We ran SevenNet-l3i5 (machine-learned potential) on intermetallic Ni$_{5}$Pb (space group Cmmm) and found that its ΔE$_{f}$ is 0.11 eV atom⁻¹.

When AsP$_{2}$RbZn$_{4}$ (space group P4/mmm) is calculated with r²SCAN+SOC, the ΔE$_{f}$ is -0.39 eV atom⁻¹.